We ran AM05 on IrCdSi$_{3}$ (space group I4mm) and found that its volume per atom is 16.1 Å³ per atom.